DFT results

With r2SCAN+rVV10, we obtain for the band of the bend of OH bonded to Hf and Si (one mode per cell) at the reacting site after the step La-O-H* + HfCl4 → La-O-HfCl3* + HCl (earlier: LaCp3 binds at O-H and loses Cp as CpH, then H2O replaces the grafted group's Cp with OH, releasing CpH (twice)) on α-cristobalite SiO₂(101) surface with 4.9 single silanol groups per nm² (1.6 nm² cell) (remark: such values missed their lab check in r2SCAN+rVV10; the product may have lower forms) a harmonic wavenumber of 1075 1/cm.